compound & symmetry & system & theory & remark & result & lab value \\
\hline
monoclinic Ti₄Si₃Ge & P2/m & +2% isotropic strain within the (100) plane & rSCAN & - & D(E) averaged from about 0.2 eV below to about 0.2 eV above E_F 0.499 states/eV per atom & - \\
trigonal Zn₂HgS₂Se & P3m1 & - & Stillinger-Weber (force field) & - & lowest q = 0 optical phonon frequency ν_opt (minus sign if imaginary) 58.98 cm⁻¹ & - \\
rock-salt ScN & Fm-3m & +3.6% biaxial strain in the (001) plane & PET-OMat-S+D3(BJ) (machine-learned potential) & - & strain energy 36.81 meV/atom; average in-plane normal stress (+ tensile, − compressive) 13.39 GPa & - \\
rhombohedral barium bismuth oxide & - & - & DFT-PBEsol & - & energy per atom referenced to the C2/m structure 1.77 meV/atom & - \\
Fe5Pt3Ni2 & P2/m & - & DFT-r2SCAN & - & total magnetic moment per atom 1.72 μ_B/atom & - \\
rhombohedral Zn₂SnGeO₆ & R3 & biaxially strained by +3% in the (0001) plane, cell otherwise fixed & rigid-ion Morse (force field) & - & strain energy 26.13 meV/atom; average in-plane normal stress (+ tensile, − compressive) 12.70 GPa & - \\
rhombohedral TiB₁₂C₂ & R3̄m & - & DFT (LDA) & doubtful: the average over energy may be far from the value at the Fermi level itself, and can even change the other way & D(E) averaged from about 0.4 eV below to about 0.4 eV above E_F 0.259 states/eV per atom & - \\
LaMnFeGe2 & I-4m2 & +1.5% uniaxial strain along [110] & DFT-PBE & doubtful & calculated band-gap energy 0.00 eV & - \\
trigonal zinc germanium dinitride (ZnGeN₂) & P3m1 & - & DFT-HSE06 & - & calculated band-gap energy 0.34 eV & ZnGeN2 (orthorhombic, Pna21): band gap = 3.3 eV \\
MgNiMn3O8 & R-3m & - & DFT-r2SCAN & - & highest spin moment of any atom 2.970 Bohr magnetons & - \\
cubic BaSrFeH₆ (barium strontium iron hydride) & F4̄3m & - & DFT (LDA) & - & CBM effective mass 1.40 m0 & - \\
wurtzite aluminium antimonide & P6₃mc & biaxially strained by +1% in the (112̄0) plane, cell otherwise fixed & GLLB-SC & - & calculated E_g^dir 1.770 eV & unstrained AlSb (F-43m): smallest direct gap = 2.22 eV (300 K, optical) \\